- bcc W(100) roughened by a half-monolayer strip of its own atoms between two straight steps, steps about 12.7 Å apart, 80 Å² surface cell: LAK + Boltzmann transport (remark: the same calculation in r2SCAN missed its lab check; the bare face reconstructs in this cell) diffuse scattering fraction 1 - p (0 for specular scattering) 0.757, Δρ·d per surface, thick-film limit, averaged over current directions 17.35 μΩ cm nm, single-surface contribution to Δρ·d in a thick film with [001] current parallel to the steps 16.92 μΩ cm nm, surface-induced resistivity increment times thickness, Δρ_s·d, per surface (thick film, transport along [010], perpendicular to the steps) 17.79 μΩ cm nm
- Pnma Rh2Si(010) with one adsorbed C atom per cell, surface area per cell: 80 Å²: PBEsol + Boltzmann transport (remark: the same calculation in r2SCAN missed its lab check on pure metals; a wider cell would probably scatter more) diffuse scattering fraction 1 - p (0 for specular scattering) 0.607, Δρ·d per surface, thick-film limit, averaged over current directions 13.80 μΩ cm nm, one surface's contribution to (ρ − ρ_0)d in a thick film with current along [100] 18.43 μΩ cm nm, one surface's contribution to (ρ − ρ_0)d in a thick film with current along [001] 9.17 μΩ cm nm, diffuse scattering cross-section per defect, σ_diff 13.9 Å², defect contribution to resistivity times film thickness, relative to the clean surface and normalized to 1 defect/nm² 3.16 μΩ cm nm
- hcp Ru(0001) roughened by 0.5 monolayer of its own atoms on random lattice sites and then with 7.9 O atoms per nm², deposited at random and annealed, ensemble average over 2 supercells, each 101 Å² in surface area: PBEsol + Boltzmann transport (remark: the same calculation in r2SCAN missed its lab check) diffuse scattering fraction 1 - p (0 for specular scattering) 0.848, surface-scattering contribution to the resistivity–thickness product per surface, thick-film limit 6.10 μΩ cm nm
- chlorine adsorption system on fcc aluminum (100) with one adsorbed atom per cell, surface area per cell: 128 Å²: r2SCAN + Boltzmann transport (remark: this method missed its lab check) diffuse scattering fraction 1 - p (0 for specular scattering) 0.133, surface-scattering contribution to the resistivity–thickness product per surface, thick-film limit 1.50 μΩ cm nm, diffuse scattering cross-section per defect, σ_diff 7.5 Å², defect contribution to resistivity times film thickness, relative to the clean surface and normalized to 1 defect/nm² 0.85 μΩ cm nm
- C54 TiSi2(001) with 15.9 O atoms per nm², deposited at random and annealed, mean of 2 samples, 157 Å² surface cell, with a the shortest axis and c the longest: PBEsol + Boltzmann transport (remark: the same calculation in r2SCAN missed its lab check on pure metals; the bare face reconstructs in this cell) diffuse scattering fraction 1 - p (0 for specular scattering) 0.713, Δρ·d per surface, thick-film limit, averaged over current directions 11.75 μΩ cm nm, one surface's contribution to (ρ − ρ_0)d in a thick film with current along [100] 13.30 μΩ cm nm, one surface's contribution to (ρ − ρ_0)d in a thick film with current along [010] 10.20 μΩ cm nm
- MnP-type PdSi(010) under a thin melt-quenched Al2O3 layer, layer of 51 atoms per nm², mean of 2 samples, 137 Å² surface cell: r2SCAN + Boltzmann transport (remark: this method missed its lab check on pure metals; a learned potential made the layer) diffuse scattering fraction 1 - p (0 for specular scattering) 0.853, Δρ·d per surface, thick-film limit, averaged over current directions 19.60 μΩ cm nm, one surface's contribution to (ρ − ρ_0)d in a thick film with current along [100] 14.47 μΩ cm nm, one surface's contribution to (ρ − ρ_0)d in a thick film with current along [001] 24.75 μΩ cm nm
- SiO2-capped fcc Ir(110) with a thin, melt-quenched cap, layer with 38 atoms nm⁻², mean of 2 structures, cell cross-section 125 Å²: PBEsol + Boltzmann transport (remark: the same calculation in r2SCAN missed its lab check; a learned potential made the layer) diffuse scattering fraction 1 - p (0 for specular scattering) 0.786, Δρ·d per surface, thick-film limit, averaged over current directions 5.46 μΩ cm nm, one surface's contribution to (ρ − ρ_0)d in a thick film with current along [1-10] 4.39 μΩ cm nm, one surface's contribution to (ρ − ρ_0)d in a thick film with current along [001] 6.53 μΩ cm nm
- Al-terminated CsCl-type NiAl(100) with one adsorbed H atom per cell, 131 Å² surface cell: LAK + Boltzmann transport (remark: the same calculation in r2SCAN missed its lab check on pure metals) diffuse scattering fraction 1 - p (0 for specular scattering) 0.055, surface-scattering contribution to the resistivity–thickness product per surface, thick-film limit 0.62 μΩ cm nm, diffuse scattering cross-section per defect, σ_diff 4.4 Å², defect contribution to resistivity times film thickness, relative to the clean surface and normalized to 1 defect/nm² 0.50 μΩ cm nm
- Al-terminated CsCl-type NiAl(100) under a thin melt-quenched Ta layer, layer of 26 atoms per nm², mean of 2 samples, 131 Å² surface cell: LAK + Boltzmann transport (remark: the same calculation in r2SCAN missed its lab check on pure metals; a learned potential made the layer; so thin a layer can crystallize, which makes the result depend on the cell) diffuse scattering fraction 1 - p (0 for specular scattering) 0.746, surface-scattering contribution to the resistivity–thickness product per surface, thick-film limit 8.42 μΩ cm nm
- CsCl-type IrAl(110) with one adsorbed N atom per cell, 101 Å² surface cell: LAK + Boltzmann transport (remark: the same calculation in r2SCAN missed its lab check on pure metals; a wider cell would probably scatter more) diffuse scattering fraction 1 - p (0 for specular scattering) 0.354, Δρ·d per surface, thick-film limit, averaged over current directions 17.27 μΩ cm nm, one surface's contribution to (ρ − ρ_0)d in a thick film with current along [001] 5.77 μΩ cm nm, one surface's contribution to (ρ − ρ_0)d in a thick film with current along [1-10] 29.12 μΩ cm nm, diffuse scattering cross-section per defect, σ_diff 6.9 Å², defect contribution to resistivity times film thickness, relative to the clean surface and normalized to 1 defect/nm² 3.38 μΩ cm nm
- chlorine adsorption system on fcc copper (111) with one adsorbed atom per cell, surface area per cell: 89 Å²: r2SCAN + Boltzmann transport (remark: this method missed its lab check) diffuse scattering fraction 1 - p (0 for specular scattering) 0.329, surface-scattering contribution to the resistivity–thickness product per surface, thick-film limit 3.83 μΩ cm nm, diffuse scattering cross-section per defect, σ_diff 11.5 Å², defect contribution to resistivity times film thickness, relative to the clean surface and normalized to 1 defect/nm² 1.34 μΩ cm nm
- P-3m1 Pt2Al3(01-12) roughened by a half-monolayer strip of its own atoms between two straight steps, steps about 17.9 Å apart, 151 Å² surface cell: r2SCAN + Boltzmann transport (remark: this method missed its lab check on pure metals) diffuse scattering fraction 1 - p (0 for specular scattering) 0.572, Δρ·d per surface, thick-film limit, averaged over current directions 16.52 μΩ cm nm, single-surface contribution to Δρ·d in a thick film with [2-1-10] current parallel to the steps 3.02 μΩ cm nm, surface-induced resistivity increment times thickness, Δρ_s·d, per surface (thick film, transport along [01-1-1], perpendicular to the steps) 29.95 μΩ cm nm
- aluminum-terminated (110) face of theta-phase CuAl2 after adsorption of one chlorine atom per cell, cut with its top layer 1.35 Å above the next (Al) layer, termination variant 1, 163 Å² surface cell: LAK + Boltzmann transport (remark: the same calculation in r2SCAN missed its lab check on pure metals) diffuse scattering fraction 1 - p (0 for specular scattering) 0.488, Δρ·d per surface, thick-film limit, averaged over current directions 6.56 μΩ cm nm, one surface's contribution to (ρ − ρ_0)d in a thick film with current along [001] 5.51 μΩ cm nm, one surface's contribution to (ρ − ρ_0)d in a thick film with current along [1-10] 7.61 μΩ cm nm, diffuse scattering cross-section per defect, σ_diff 15.8 Å², defect contribution to resistivity times film thickness, relative to the clean surface and normalized to 1 defect/nm² 2.13 μΩ cm nm
- fcc Ir(110) roughened by a half-monolayer strip of its own atoms between two straight steps, step edges separated by terraces of approximately 15.4 Å, cell area in the surface plane 84 Å²: LAK + Boltzmann transport (remark: the same calculation in r2SCAN missed its lab check) diffuse scattering fraction 1 - p (0 for specular scattering) 0.679, Δρ·d per surface, thick-film limit, averaged over current directions 4.82 μΩ cm nm, single-surface contribution to Δρ·d in a thick film with [1-10] current parallel to the steps 3.04 μΩ cm nm, surface-induced resistivity increment times thickness, Δρ_s·d, per surface (thick film, transport along [001], perpendicular to the steps) 6.57 μΩ cm nm
- L12 Zr3Al(111) with a flat, clean surface, smallest surface unit cell: LAK + Boltzmann transport (remark: the same calculation in r2SCAN missed its lab check on pure metals; a lower electronic state was found but not used) diffuse scattering fraction 1 - p (0 for specular scattering) 0.842, surface-scattering contribution to the resistivity–thickness product per surface, thick-film limit 20.82 μΩ cm nm, unrelaxed 1 − p, with p the Fuchs specularity parameter (0 for specular reflection) 0.867, resistivity size-effect coefficient per surface, Δρ × t, thick-film limit, diffuse limit (p = 0) 24.73 μΩ cm nm
- bcc Mo(100) under a thin melt-quenched Si3N4 layer, layer of 48 atoms per nm², mean of 2 samples, 159 Å² surface cell: LAK + Boltzmann transport (remark: the same calculation in r2SCAN missed its lab check; a learned potential made the layer; the bare face reconstructs in this cell) diffuse scattering fraction 1 - p (0 for specular scattering) 0.769, surface-scattering contribution to the resistivity–thickness product per surface, thick-film limit 10.34 μΩ cm nm
- O-covered PdSi(010) (MnP structure type), 14.6 O atoms nm⁻², random deposition followed by annealing, ensemble average over 2 supercells, each 137 Å² in surface area: r2SCAN + Boltzmann transport (remark: this method missed its lab check on pure metals) diffuse scattering fraction 1 - p (0 for specular scattering) 0.828, Δρ·d per surface, thick-film limit, averaged over current directions 19.03 μΩ cm nm, one surface's contribution to (ρ − ρ_0)d in a thick film with current along [100] 13.58 μΩ cm nm, one surface's contribution to (ρ − ρ_0)d in a thick film with current along [001] 24.50 μΩ cm nm
- L12 Al3Zr(111) with 16.4 O atoms per nm², deposited at random and annealed, mean of 2 samples, 116 Å² surface cell: LAK + Boltzmann transport (remark: the same calculation in r2SCAN missed its lab check on pure metals; a wider cell would probably scatter more) diffuse scattering fraction 1 - p (0 for specular scattering) 0.621, surface-scattering contribution to the resistivity–thickness product per surface, thick-film limit 10.93 μΩ cm nm
- fluorite AuAl2(110) roughened by 0.5 monolayer of its own atoms on random lattice sites, mean of 2 samples, 153 Å² surface cell: r2SCAN + Boltzmann transport (remark: this method missed its lab check on pure metals; the bare face reconstructs in this cell) diffuse scattering fraction 1 - p (0 for specular scattering) 0.805, Δρ·d per surface, thick-film limit, averaged over current directions 14.29 μΩ cm nm, one surface's contribution to (ρ − ρ_0)d in a thick film with current along [1-10] 14.38 μΩ cm nm, one surface's contribution to (ρ − ρ_0)d in a thick film with current along [001] 14.20 μΩ cm nm
- Pmmn Cu3Al(100) with 7.6 O atoms per nm², deposited at random and annealed, mean of 2 samples, 92 Å² surface cell, with the a axis shorter than b: r2SCAN + Boltzmann transport (remark: this method missed its lab check on pure metals) diffuse scattering fraction 1 - p (0 for specular scattering) 0.698, Δρ·d per surface, thick-film limit, averaged over current directions 11.67 μΩ cm nm, one surface's contribution to (ρ − ρ_0)d in a thick film with current along [001] 11.54 μΩ cm nm, one surface's contribution to (ρ − ρ_0)d in a thick film with current along [010] 11.80 μΩ cm nm
- CsCl-type RhAl(110) with one surface Rh vacancy per cell, surface area per cell: 100 Å²: LAK + Boltzmann transport (remark: the same calculation in r2SCAN missed its lab check on pure metals; a wider cell would probably scatter more) diffuse scattering fraction 1 - p (0 for specular scattering) 0.249, Δρ·d per surface, thick-film limit, averaged over current directions 7.29 μΩ cm nm, one surface's contribution to (ρ − ρ_0)d in a thick film with current along [001] 6.54 μΩ cm nm, one surface's contribution to (ρ − ρ_0)d in a thick film with current along [1-10] 8.31 μΩ cm nm, diffuse scattering cross-section per defect, σ_diff 15.0 Å², defect contribution to resistivity times film thickness, relative to the clean surface and normalized to 1 defect/nm² 4.39 μΩ cm nm
- Co-terminated fluorite CoSi2(100) with a flat, clean surface, smallest surface unit cell: PBEsol + Boltzmann transport (remark: the same calculation in r2SCAN missed its lab check on pure metals) diffuse scattering fraction 1 - p (0 for specular scattering) 0.368, surface-scattering contribution to the resistivity–thickness product per surface, thick-film limit 6.09 μΩ cm nm, unrelaxed 1 − p, with p the Fuchs specularity parameter (0 for specular reflection) 0.378, resistivity size-effect coefficient per surface, Δρ × t, thick-film limit, diffuse limit (p = 0) 16.54 μΩ cm nm
- bcc Mo(100) roughened by 0.5 monolayer of its own atoms on random lattice sites, ensemble average over 2 supercells, each 159 Å² in surface area: PBEsol + Boltzmann transport (remark: the same calculation in r2SCAN missed its lab check; the bare face reconstructs in this cell) diffuse scattering fraction 1 - p (0 for specular scattering) 0.809, surface-scattering contribution to the resistivity–thickness product per surface, thick-film limit 9.91 μΩ cm nm
- D019 Al3Y(0001) with 16.0 O atoms per nm², deposited at random and annealed, ensemble average over 2 supercells, each 137 Å² in surface area: LAK + Boltzmann transport (remark: the same calculation in r2SCAN missed its lab check on pure metals) diffuse scattering fraction 1 - p (0 for specular scattering) 0.648, surface-scattering contribution to the resistivity–thickness product per surface, thick-film limit 37.13 μΩ cm nm